* orthorhombic Os₂PrB₂ (No. 70): PBEsol, harmonic lowest optical phonon at Γ (negative if imaginary) by PBEsol 53 cm⁻¹, highest phonon at Γ without the LO shift by PBEsol 798 cm⁻¹, lowest phonon among the waves that double the cell (negative if imaginary) by PBEsol 45 cm⁻¹, most imaginary phonon (negative, or 0 if there is none) by PBEsol 0 cm⁻¹, top of the phonon spectrum by PBEsol 798 cm⁻¹, mean phonon frequency by PBEsol 300 cm⁻¹
* ThRuSi2 (Cmcm): PBEsol, harmonic lowest optical phonon at Γ (negative if imaginary) by PBEsol -10 cm⁻¹, highest phonon at Γ without the LO shift by PBEsol 386 cm⁻¹, lowest phonon among the waves that double the cell (negative if imaginary) by PBEsol -48 cm⁻¹, most imaginary phonon (negative, or 0 if there is none) by PBEsol -48 cm⁻¹, top of the phonon spectrum by PBEsol 399 cm⁻¹
* cubic TiH (No. 225), element: H: PBEsol, harmonic lowest optical phonon at Γ (negative if imaginary) by PBEsol 932 cm⁻¹, highest phonon at Γ without the LO shift by PBEsol 932 cm⁻¹, lowest phonon among the waves that double the cell (negative if imaginary) by PBEsol 158 cm⁻¹, top of the phonon spectrum by PBEsol 962 cm⁻¹
* rhombohedral WO₃ (No. 167): PBEsol, harmonic lowest optical phonon at Γ (negative if imaginary) by PBEsol -260 cm⁻¹, highest phonon at Γ without the LO shift by PBEsol 1052 cm⁻¹, lowest phonon among the waves that double the cell (negative if imaginary) by PBEsol -174 cm⁻¹, most imaginary phonon (negative, or 0 if there is none) by PBEsol -260 cm⁻¹, top of the phonon spectrum by PBEsol 1052 cm⁻¹
* cubic TcScCaH₆ (No. 216), element: Sc: PBEsol, harmonic lowest optical phonon at Γ (negative if imaginary) by PBEsol 151 cm⁻¹, highest phonon at Γ without the LO shift by PBEsol 1773 cm⁻¹, lowest phonon among the waves that double the cell (negative if imaginary) by PBEsol 104 cm⁻¹, most imaginary phonon (negative, or 0 if there is none) by PBEsol 0 cm⁻¹, top of the phonon spectrum by PBEsol 1774 cm⁻¹, mean phonon frequency by PBEsol 733 cm⁻¹
* KCd4As3 (P4/mmm), element: K: PBEsol, harmonic lowest optical phonon at Γ (negative if imaginary) by PBEsol 40 cm⁻¹, highest phonon at Γ without the LO shift by PBEsol 179 cm⁻¹, lowest phonon among the waves that double the cell (negative if imaginary) by PBEsol 8 cm⁻¹, most imaginary phonon (negative, or 0 if there is none) by PBEsol 0 cm⁻¹, top of the phonon spectrum by PBEsol 186 cm⁻¹, mean phonon frequency by PBEsol 100 cm⁻¹
* ZrGeSi (Cmcm), element: Ge: PBEsol, harmonic lowest optical phonon at Γ (negative if imaginary) by PBEsol 117 cm⁻¹, highest phonon at Γ without the LO shift by PBEsol 422 cm⁻¹, lowest phonon among the waves that double the cell (negative if imaginary) by PBEsol 73 cm⁻¹, most imaginary phonon (negative, or 0 if there is none) by PBEsol 0 cm⁻¹, top of the phonon spectrum by PBEsol 428 cm⁻¹, mean phonon frequency by PBEsol 216 cm⁻¹
* tetragonal BaTe₃ (No. 113): PBEsol, harmonic lowest optical phonon at Γ (negative if imaginary) by PBEsol 23 cm⁻¹, highest phonon at Γ without the LO shift by PBEsol 149 cm⁻¹, lowest phonon among the waves that double the cell (negative if imaginary) by PBEsol 24 cm⁻¹, most imaginary phonon (negative, or 0 if there is none) by PBEsol 0 cm⁻¹, top of the phonon spectrum by PBEsol 151 cm⁻¹, mean phonon frequency by PBEsol 84 cm⁻¹
* hexagonal AlBaGe (No. 194): PBEsol, harmonic lowest optical phonon at Γ (negative if imaginary) by PBEsol 44 cm⁻¹, highest phonon at Γ without the LO shift by PBEsol 345 cm⁻¹, lowest phonon among the waves that double the cell (negative if imaginary) by PBEsol 44 cm⁻¹, most imaginary phonon (negative, or 0 if there is none) by PBEsol 0 cm⁻¹, top of the phonon spectrum by PBEsol 345 cm⁻¹, mean phonon frequency by PBEsol 147 cm⁻¹
* cubic PoTe (No. 225): PBEsol, harmonic lowest optical phonon at Γ (negative if imaginary) by PBEsol 130 cm⁻¹, highest phonon at Γ without the LO shift by PBEsol 130 cm⁻¹, lowest phonon among the waves that double the cell (negative if imaginary) by PBEsol 38 cm⁻¹, most imaginary phonon (negative, or 0 if there is none) by PBEsol 0 cm⁻¹, top of the phonon spectrum by PBEsol 130 cm⁻¹, mean phonon frequency by PBEsol 69 cm⁻¹
* cubic Co₂H (No. 224), element: H: PBEsol, harmonic lowest optical phonon at Γ (negative if imaginary) by PBEsol 109 cm⁻¹, highest phonon at Γ without the LO shift by PBEsol 1531 cm⁻¹, lowest phonon among the waves that double the cell (negative if imaginary) by PBEsol 78 cm⁻¹, most imaginary phonon (negative, or 0 if there is none) by PBEsol 0 cm⁻¹, top of the phonon spectrum by PBEsol 1560 cm⁻¹, mean phonon frequency by PBEsol 617 cm⁻¹
* K4In13Bi10 (I-43m), element: K: PBEsol, harmonic lowest optical phonon at Γ (negative if imaginary) by PBEsol 16 cm⁻¹, highest phonon at Γ without the LO shift by PBEsol 158 cm⁻¹, lowest phonon among the waves that double the cell (negative if imaginary) by PBEsol 8 cm⁻¹, most imaginary phonon (negative, or 0 if there is none) by PBEsol 0 cm⁻¹, top of the phonon spectrum by PBEsol 159 cm⁻¹, mean phonon frequency by PBEsol 79 cm⁻¹
* tetragonal ULi₃O₄ (No. 139): PBEsol, harmonic lowest optical phonon at Γ (negative if imaginary) by PBEsol 171 cm⁻¹, highest phonon at Γ without the LO shift by PBEsol 598 cm⁻¹, lowest phonon among the waves that double the cell (negative if imaginary) by PBEsol 66 cm⁻¹, most imaginary phonon (negative, or 0 if there is none) by PBEsol 0 cm⁻¹, top of the phonon spectrum by PBEsol 749 cm⁻¹, mean phonon frequency by PBEsol 312 cm⁻¹
* tetragonal BeRh₂H₂ (No. 139), element: H: PBEsol, harmonic lowest optical phonon at Γ (negative if imaginary) by PBEsol 96 cm⁻¹, highest phonon at Γ without the LO shift by PBEsol 900 cm⁻¹, lowest phonon among the waves that double the cell (negative if imaginary) by PBEsol 65 cm⁻¹, most imaginary phonon (negative, or 0 if there is none) by PBEsol 0 cm⁻¹, top of the phonon spectrum by PBEsol 913 cm⁻¹, mean phonon frequency by PBEsol 393 cm⁻¹
* tetragonal PtCaGe (No. 109): PBEsol, harmonic lowest optical phonon at Γ (negative if imaginary) by PBEsol 49 cm⁻¹, highest phonon at Γ without the LO shift by PBEsol 260 cm⁻¹, lowest phonon among the waves that double the cell (negative if imaginary) by PBEsol 33 cm⁻¹, most imaginary phonon (negative, or 0 if there is none) by PBEsol 0 cm⁻¹, top of the phonon spectrum by PBEsol 260 cm⁻¹, mean phonon frequency by PBEsol 138 cm⁻¹
* tetragonal NiLi₂H₄ (No. 139): PBEsol, harmonic lowest optical phonon at Γ (negative if imaginary) by PBEsol 232 cm⁻¹, highest phonon at Γ without the LO shift by PBEsol 1700 cm⁻¹, lowest phonon among the waves that double the cell (negative if imaginary) by PBEsol 84 cm⁻¹, most imaginary phonon (negative, or 0 if there is none) by PBEsol 0 cm⁻¹, top of the phonon spectrum by PBEsol 1755 cm⁻¹, mean phonon frequency by PBEsol 663 cm⁻¹